Calculated properties

Task: estimate the MS0 result for the $\mathrm{Al_{Fe}}^{0}$ defect (site 1 of 2) in Al4 Fe8 U1 in C2/m, no. 12 (26-atom cell) (remark: doubtful).
Answer: DOS near E$_F$ (about ±0.4 eV) 0.708 states/eV per atom, near-E$_F$ spin polarization -30.70 %, total magnetization of the cell 24.64 μ_B and maximum local spin moment 2.415 μ_B

Q: What does r2SCAN give for the $\mathrm{Co_{Fe}}$ defect in ferric orthophosphate (FePO$_4$) in C222$_1$, no. 20 (1 in 4) (remark: not the ground state)?
A: The total magnetization of the cell is 19 μ_B and the maximum local spin moment is 3.930 μ_B.

Q: What does r2SCAN+D3(BJ) give for the $\mathrm{Tl_{In}}$ defect in Ga1 In1 Se2 in Pmma, no. 51 (1 in 8)?
A: The energy of substitution is 0.80 eV.

Q: What does PET-OMat-S (machine-learned potential) give for the K1 Na1 Rb1 Sb1(110) surface in F$\bar{4}$3m, no. 216 (14.4 Å film)?
A: The surface energy σ is 0.18 J/m².

Task: estimate the LDA result for the $\mathrm{Cu_{Ag}}$ defect in Ag1 As2 in P2$_1$/c, no. 14 (1 in 8) (remark: doubtful: it includes the strain energy of another functional's geometry).
Answer: energy of substitution -0.05 eV

When PbTe (Fm-3m) is measured, the ionisation energy is 5 eV (photoemission threshold).
Q: What does PBE0@PBE give for the rock-salt lead monotelluride(110) surface (13.7 Å film)?
A: The ionization potential is 5.38 eV.

Q: What does HSE06 give for the $\mathrm{V_{O}}^{0}$ defect in La1 Mg1 N1 O1 in Pmc2$_1$, no. 26 (32-atom cell, from the pure elements)?
A: The E$_{form}$ is 6.00 eV.

Task: estimate the HISS result for a 2D form of Cl2 Co2 O3 Te1 in P2$_1$/m, no. 11 (2 layers).
Answer: E$_{vac}$ − E$_{CBM}$ 4.60 eV

Q: What does TM give for Ge substituting for Sn in CsKZnSn in P21/m (1 in 8) (remark: doubtful: it includes the strain energy of another functional's geometry)?
A: The energy of substitution is 0.20 eV.

Q: What does PBEsol give for the S4 Sc1 Y4(101) surface in I4/m, no. 87 (9.1 Å film)?
A: The surface energy σ is 1.22 J/m².

Task: estimate the vdW-DF3-opt1 result for Mn4 Nb5 Ru1 in P4/mmm, no. 123.
Answer: DOS near E$_F$ (about ±0.2 eV) 0.522 states/eV per atom

Task: estimate the HSE06 result for Ca2LaRh in Cmcm (remark: doubtful: it includes the strain energy of another functional's geometry).
Answer: ΔE$_f$ -0.46 eV atom⁻¹